1. amorphous In-Zn oxide (In:Zn = 1:5), O atom (bonded to 1 In and 2 Zn; 3.05 Å from the defect) at interstitial H (charge -1; as a hydroxyl; nearest metals Zn at 2.3 Å, Zn at 2.5 Å, Zn at 2.5 Å, Zn at 2.5 Å and In at 2.8 Å): DFT (r2SCAN) (remark: not checked against measurements; a learned potential made the glass; it may ionize in a larger cell; metals trap two of the electrons, and in HSE06 such forms are almost never as stable as charge +1; includes a lasting rearrangement of the glass; without the cell's charged background, about 0.2 eV higher per unit of positive charge; with the core hole its sign may differ) O 1s binding energy shift without final-state effects, relative to the O average in the defect-free film -0.43 eV, O 1s BE shift (initial state only, same atom, defective minus pristine) 0.19 eV
2. reaction Ru(CH3)Cp(CO)2* → Ru(CH2)Cp(CO)2* + H* on Ru(0001) precovered with 6.3 CH3 per nm², simulation cell of 1.59 nm² in the surface plane: harmonic transition-state theory on rev-vdW-DF2 (remark: this method missed its lab check on clean surfaces' barriers; the layer rearranges into a higher form than its reference, and a lower one may exist; the barrier may be too high, as the path starts above the reactants' lowest state; the search may have missed a lower arrangement of the layer; may be too fast, as any rise to the separated fragments isn't counted) log₁₀ of the forward rate constant k<sub>f</sub> (s⁻¹) at 200 °C 7.2, log₁₀ of the forward rate constant k<sub>f</sub> (s⁻¹) at 300 °C 8.2, log₁₀ of the forward rate constant k<sub>f</sub> (s⁻¹) at 400 °C 8.9
3. amorphous multicomponent oxide with In, Ga and Zn cations in a mole ratio of 1:1:2, Zn atom (bonded to 4 O; to 5 O without the defect; 2.43 Å from the defect) at an O vacancy (charge +2; the missing O was bonded to 1 Ga and 3 Zn; nearest metals Zn at 1.7 Å, Zn at 2.4 Å, Ga at 2.4 Å, Zn at 3.0 Å and Ga at 3.3 Å): DFT (r2SCAN) (remark: not checked against measurements; a learned potential made the glass; includes a lasting rearrangement of the glass; without the cell's charged background, about 0.2 eV higher per unit of positive charge; with the core hole its sign may differ) Zn 1s binding energy shift without final-state effects, relative to the Zn average in the defect-free film 0.33 eV, Zn 1s BE shift (initial state only, same atom, defective minus pristine) -0.08 eV
4. amorphous In2O3, In atom (with a share of the trapped electrons; neighbours O at 2.10, 2.18 and 2.26 Å; nearest metal In at 2.85 Å; 2.63 Å from the defect) at interstitial H (charge -1; as a hydroxyl; nearest metals In at 2.6 Å, In at 2.7 Å, In at 2.8 Å, In at 3.5 Å and In at 3.6 Å): r2SCAN ΔSCF (remark: not checked against measurements; a learned potential made the glass; the structure isn't a minimum in HSE06; it may ionize in a larger cell; metals trap two of the electrons, and in HSE06 such forms are almost never as stable as charge +1; includes a lasting rearrangement of the glass; without the cell's charged background, about 0.2 eV higher per unit of positive charge) In 3d binding energy relative to the average for indium in the defect-free film -0.15 eV
5. O vacancy with added H near the amorphous HfO<sub>2</sub>/amorphous InGaZnO<sub>4</sub> interface, distance from interface 1 into the amorphous InGaZnO<sub>4</sub>: 6.3 Å: hybrid DFT (HSE06) (remark: one site in one model; the passivant doesn't stay bonded at the defect; its depth differs with its charge) total spin moment in charge state +2 1 Bohr magnetons, H–O bond length, the shortest bond of the H atom, in charge state +2 1.016 angstrom, intrinsic atomic orbital (IAO) partial charge of H in charge state +2 0.37 e, largest atomic Hirshfeld spin population, on Ga, charge state +2 0.36 Bohr magnetons
6. hafnium zirconium oxide (HfZrO<sub>4</sub>) (Pc, no. 7), fluorine replacing oxygen (F<sub>O</sub>), 1Hf+2Zr-coordinated O site (mean 2.11 Å), net spin polarization 0 μB in the +1 charge state and 1 μB in the 0 charge state, +1 state taken in its metastable configuration: HISS + one-dimensional multiphonon theory with HSE06 coupling (remark: from an extrapolated curve; near or past the s-wave limit, so it only shows fast capture; such values missed their lab check badly, and real capture can be far faster) direct multiphonon electron capture cross-section at 300 K, charge state +1 1.1e-13 cm²
7. clean Pt(111), reaction Pt(MeCp)Me3 → C9H15Pt* + H* (dissociative adsorption), 1.07 nm² slab cell: r2SCAN+rVV10 (remark: a more strongly bound state lies off this path; its electronic state is in doubt) zero-point energy correction to the activation energy from the adsorbed state -0.15 eV, ZPE correction to the adsorption energy of the unreacted adsorbed state -0.01 eV
8. Sn_Ni substitutional defect at the (011) twin boundary of MnP-type NiSi, with 1.51 solute atoms per square nanometre: PBEsol + Landauer transport (remark: the same calculation in r2SCAN missed its lab check on pure metals' clean boundaries; may not be converged) segregation-induced change in GB specific resistance 0.030 fΩ m², resistance-area product 1.81 fΩ m², 1 − T̄ (T̄ = mean electron transmission probability) 50.8 %, ballistic Landauer conductance per unit area 0.2802 ×10¹⁵ S/m²
9. zinc-blende AlP (F-43m, no. 216), chromium replacing aluminum (Cr<sub>Al</sub>), charge state +1, 2 unpaired electrons, free-carrier scattering neglected, defect concentration 1 × 10²⁰ cm⁻³: r2SCAN + T-matrix and Boltzmann transport (remark: this method missed its lab check on dopants that give free carriers; leaves out scattering by the defect's spin or reorientation) κ<sub>lat</sub> at 300 K with the defects modeled as pure mass disorder 79.5 W m-1 K-1
10. tetragonal SrTiO<sub>3</sub>(001) with a TiO<sub>2</sub> top layer, initially bare, after 0.8 HBr per nm² are adsorbed, lateral cell area of 1.21 nm²: r2SCAN+rVV10 mean QTAIM (Bader) atomic charge of added Br bonded to 1 Ti -0.59 e, average Br-Ti distance for added Br with 1 bonded Ti neighbors 2.419 angstrom
11. reaction Al(CH3)3* → Al(CH3)2* + CH3* on Al/Ni-terminated NiAl(110) precovered with 2.4 dmap per nm², 1.64 nm² cell, dmap: 1-dimethylamino-2-propoxide: rev-vdW-DF2 (remark: the layer has a lower arrangement that the search missed; the saddle has no imaginary mode on a rigid slab) breaking Al-C bond distance at the TS 2.90 angstrom, q<sub>ads</sub>(TS), net Bader charge -0.16 e, ZPE(TS) − ZPE(reactant state) 0.02 eV
12. an Al vacancy near the interface of Si3N4 on the polar faces of Al0.25Ga0.75N, 3.9 Å into the Al0.25Ga0.75N from interface 2, the N face, (000-1), of Al0.25Ga0.75N against Si3N4, at a site bonded to 4 N: DFT (r2SCAN) (remark: one site in one model; the same calculation in HSE06 missed its lab check) trap energy E<sub>T</sub> − E<sub>V</sub> for the +1/0 transition, with respect to the Al<sub>0.25</sub>Ga<sub>0.75</sub>N valence band 0.57 eV, trap energy E<sub>T</sub> − E<sub>V</sub> for the 0/-1 transition, with respect to the Al<sub>0.25</sub>Ga<sub>0.75</sub>N valence band 1.11 eV
13. amorphous multicomponent oxide with In, Ga and Zn cations in a mole ratio of 5:1:3, O atom (bonded to 2 In and 2 Zn; to 2 In and 1 Zn without the defect; 2.53 Å from the defect) at an O vacancy holding one H (charge -1; as H on metal; the missing O was bonded to 2 In and 2 Zn; nearest metals In at 1.7 Å, In at 2.0 Å, Zn at 2.3 Å, Zn at 2.9 Å and Ga at 3.6 Å): DFT (r2SCAN) (remark: such values missed their lab check; a learned potential made the glass; it may ionize in a larger cell; metals trap two of the electrons, and in HSE06 such forms are almost never as stable as charge +1) oxygen-17 quadrupolar coupling C_Q 2.51 MHz, electric field gradient asymmetry parameter 0.67
14. an O vacancy holding one H in amorphous Sn-Zn oxide (Sn:Zn = 2:1), mean over sites: hybrid DFT (HSE06) (remark: a learned potential made the glass; not checked against measurements; leaves out levels buried in the valence band, so may be too shallow; some of its traps are shallow in r2SCAN, and may ionise in a larger cell) occupied KS defect level relative to the CBM, charge state -1 -0.79 eV
15. amorphous multicomponent oxide with In, Ga and Zn cations in a mole ratio of 1:2:1, O atom (of a hydroxyl; neighbours Ga at 1.89 Å (which has 4 O), Ga at 1.97 Å (5 O); H at 0.984 Å; 0.98 Å from the defect) at interstitial H (charge +1; as a hydroxyl; nearest metals Ga at 2.3 Å, Ga at 2.4 Å, In at 2.8 Å, Ga at 2.9 Å and In at 3.0 Å), 1 eV smearing, energy calibration from the experimental ZnO peak position: r2SCAN with half a core hole (remark: not checked against measurements; a learned potential made the glass; includes a lasting rearrangement of the glass) oxygen K-edge photoabsorption cross section at peak 1 of 2 1.57 Mb, X-ray absorption cross-section σ at the 2nd of 2 O K-edge peaks 0.80 Mb
16. originally bare (1-102) face of alpha-Al<sub>2</sub>O<sub>3</sub> after uptake of 1.6 HF molecules per square nanometer, lateral cell area of 1.22 nm²: r2SCAN+rVV10 broken back-bond count per simulation cell 0
17. CH<sub>3</sub>CH<sub>2</sub>CH<sub>2</sub>/ZrSi<sub>2</sub>(021) (c < a < b setting, Si-terminated): rev-vdW-DF2 (remark: this method missed its lab check) ΔE<sub>f</sub> [CH<sub>4</sub>(g)/H<sub>2</sub>(g) reference] 0.83 eV
18. Si on C's site near the interface of nitrided SiO2 on the polar faces of 4H-SiC, 3.1 Å into the 4H-SiC from interface 2, the C face, (000-1), of 4H-SiC against nitrided SiO2, at a site bonded to 4 Si: hybrid DFT (HSE06) (remark: one site in one model; a metastable level; includes a wider rearrangement of the stack; not converged with the cell's size; a broken-symmetry spin state; this method missed its lab check; includes rebonding) optical transition level for charge +3 → +2 above E<sub>V</sub> of 4H-SiC 1.22 eV, lattice relaxation energy following the vertical +3 → +2 transition 0.86 eV, 1D configuration coordinate offset ΔQ, charge states +3/+2 6.7 amu^½ Å
19. C-substituted perovskite CaTiO<sub>3</sub> (1 C on Ti sites per 8 formula units), zero stress, P1, pseudocubic a ≤ b ≤ c: PBEsol on r2SCAN+rVV10 geometries (remark: this method missed its lab check) ε<sub>∞</sub>,aa 5.43, high-frequency dielectric constant along b 5.40, ε<sub>∞</sub> along c 5.44
20. single Re adatom at a B-type step on Re(0001): transition-state theory on r2SCAN+rVV10 (remark: this method missed its lab check on barriers) Γ<sub>hop</sub> per path for step descent at 25 °C 1.2e-10 s⁻¹, Γ<sub>hop</sub> per path for step descent at 100 °C 3.7e-06 s⁻¹, Γ<sub>hop</sub> per path for step descent at 250 °C 0.52 s⁻¹, Γ<sub>hop</sub> per path for step descent at 400 °C 370 s⁻¹
21. Ga<sub>2</sub>SeTe<sub>2</sub> quintuple layer of α-In<sub>2</sub>Se<sub>3</sub> type (Te-Ga-Se-Ga-Te from the top), initialized polar with the tetrahedrally coordinated metal underneath the octahedrally coordinated one, then relaxed: HSE06 on r2SCAN+rVV10 geometries (remark: not checked against measurements; the polar form has no barrier to reversal; another form is lower than the polar one) P_2D (out of plane, positive upward) -8.6 pC/m, voltage of the top-side vacuum with respect to the bottom-side vacuum -0.971 V
22. gallium nitride (GaN), complex formed by calcium replacing gallium and lithium replacing gallium (Ca<sub>Ga</sub>–Li<sub>Ga</sub>), charge -2, spin 1/2, about Cs symmetry, nucleus: N with 2 Ga at 1.90 Å, 1 Li at 2.07 Å and 1 Ca at 2.19 Å, with the most spin: hybrid DFT (HSE06) principal component of A(¹⁴N) with the smallest absolute value -9.42 MHz, ¹⁴N HFC principal value A<sub>ii</sub> (second largest in magnitude) -9.43 MHz, largest-magnitude principal component of the nitrogen-14 hyperfine interaction 104 MHz, core-polarization correction to the ¹⁴N Fermi-contact hyperfine coupling -38.0 MHz
23. cubic Y2O3 (Ia-3), Ti on Y's site, on the Y site with 6 O neighbours at a mean 2.28 Å, net spin 0 μB at charge +1 and 1 μB at charge 0: DFT (r2SCAN) (remark: such barriers missed their lab check, and real ones can be far lower) Marcus activation energy for electron capture by the defect in charge state +1 0.02 eV
24. hafnium silicide (HfSi<sub>2</sub>) (Cmcm, no. 63), unsupported Ø 1.54 nm nanowire with [001] axial orientation, made, wire stoichiometry Hf<sub>14</sub>Si<sub>28</sub>, 42 atoms in the 1D unit cell, temperature 300 K, axial current flow: DFT (r2SCAN) (remark: not checked against measurements; partly reconstructed from the ideal cut) ballistic conductance 5.68 G₀, ballistic Landauer conductance per cross-sectional area G/A 0.235 ×10¹⁵ S/m², specific ballistic conductance (G/A) divided by its bulk value 0.564, σ/σ<sub>bulk</sub> (same constant τ) 0.307
25. monoclinic ZrO<sub>2</sub>, complex formed by nitrogen replacing oxygen and titanium replacing zirconium (N<sub>O</sub>–Ti<sub>Zr</sub>), charge 0, spin 1/2, on the O site with 3 Zr at a mean 2.09 Å, about C1 symmetry, nucleus: O with 3 Zr at 2.14 to 2.23 Å and 1 Ti at 2.35 Å, 2.91 Å from the atom with the most spin: hybrid DFT (HSE06) (remark: this charge is never the stable one) a<sub>iso</sub>(¹⁷O) -8.20 MHz, ¹⁷O anisotropic hfi parameter (A∥ − a)/2 -2.97 MHz, ¹⁷O C<sub>Q</sub> -1.28 MHz, asymmetry parameter η 0.50, Voronoi spin population of the atom 0.018 electrons, s-orbital spin population in the atom's PAW sphere 0.001 electrons
26. Al<sub>2</sub>SbAs (P-4m2, no. 115), ruthenium interstitial (Ru<sub>i</sub>), ordered alloy: r2SCAN+rVV10 with HSE06 band edges (remark: a lower state may be missing; a charge may not be stable) highest stable charge q 2 e
27. an extra Ge atom in amorphous AlN, charge +4, mean over cells' lowest sites: DFT (r2SCAN) (remark: this method missed its lab check; a learned potential made the glass) distance between Ge and the closest atom 1.82 angstrom
28. indium phosphide (InP), carbon interstitial (C<sub>i</sub>), defects of charge +2 at 1 × 10²⁰ cm⁻³, no scattering by free electrons or holes: PBEsol (partly with r2SCAN force constants) + T-matrix and Boltzmann transport (remark: the same calculation in r2SCAN missed its lab check on dopants that give free carriers; the defect's scattering is probably a little low; from a small supercell, whose images affect the defect strongly) phonon thermal conductivity at 300 K including only the defect's force-constant perturbation and not its mass 12.5 W m-1 K-1
29. amorphous phase of GeSe<sub>2</sub>, one CO2 molecule, most favorable site in one cell, center to nearest glass atom 3.15 Å before insertion, shortest contact after insertion 3.34 Å for C–Se: r2SCAN+rVV10 (remark: not checked against measurements; a learned potential made the glass) E(host + dissolved gas) − E(host) − E(free gas) -0.37 eV, zero-point energy correction to the solution energy 0.02 eV
30. In-Zn-O in the amorphous phase (In:Zn at. ratio 2:1), In atom (neighbours O at 2.03, 2.10 and 2.14 Å; H at 1.74 Å; nearest metal Zn at 3.25 Å; 1.74 Å from the defect) at an O vacancy holding one H (charge -1; as H on metal; the missing O was bonded to 3 In; nearest metals In at 1.8 Å, In at 2.1 Å, In at 2.7 Å, In at 3.5 Å and In at 3.6 Å): LAK ΔSCF on r2SCAN geometries (remark: not checked against measurements; a learned potential made the glass; it may ionize in a larger cell; metals trap two of the electrons, and in HSE06 such forms are almost never as stable as charge +1; without the cell's charged background, about 0.2 eV higher per unit of positive charge) In 3d binding energy relative to the average for indium in the defect-free film -0.15 eV
31. O vacancy with added S near the amorphous HfO<sub>2</sub>/amorphous In<sub>2</sub>O<sub>3</sub> interface, distance from interface 1 into the amorphous HfO<sub>2</sub>: 1.0 Å: hybrid DFT (HSE06) (remark: one site in one model; a lower structure may be missing; includes a wider rearrangement of the stack; its depth differs with its charge; not checked against measurements) reaction energy of passivation against elemental orthorhombic S<sub>8</sub> (negative if exothermic), E<sub>F</sub> at gap center of a-In<sub>2</sub>O<sub>3</sub> -1.11 eV, passivation energy by reaction with H<sub>2</sub>S and release of H<sub>2</sub>, negative if exothermic, Fermi level at midgap of amorphous In<sub>2</sub>O<sub>3</sub> -0.69 eV
32. am-HfO<sub>2</sub> with a surface F concentration of 6.7 at./nm², surface Hf atom (bonded to 3 O and 3 F, and to O of the adsorbate; 2.7 Å below the adsorbate-free surface's top heavy atom) beside intact adsorbed Mo(CO)6, coverage = 0.84/nm2: PBEsol ΔSCF on r2SCAN+rVV10 geometries (remark: its lab check passed, but had no case like this; one small patch, and a learned potential made the glass; the surface is metastable, as it has a lower form; its calibration, in a metal, may not carry over; less sure for a transition metal in a compound) Hf 4f7/2 core-level binding energy (CLBE, from the surface's pre-adsorption vacuum level, aligned to one measured peak) 22.31 eV